DFT results

clean Si(001)-(2×1) with its surface layer replaced by As, neutral Te atom on Si's site, 2.36 nm² surface cell by HSE06-D3(BJ)//r²SCAN+rVV10 (remark: r2SCAN+rVV10 missed its lab check; includes a rearrangement of the surface; its electronic state is in doubt) => segregation energy from layer 9 to layer 4 (between dimer rows), negative if favorable -0.35 eV
clean Si(001)-(2×1) with its surface layer replaced by P, neutral S atom on Si's site, 2.36 nm² surface cell by r²SCAN+rVV10 (remark: this method missed its lab check; may include the trapping of the dopant's carrier; the dopant has lost some of that site's bonds) => segregation energy from layer 9 to layer 4 (between dimer rows), negative if favorable -0.08 eV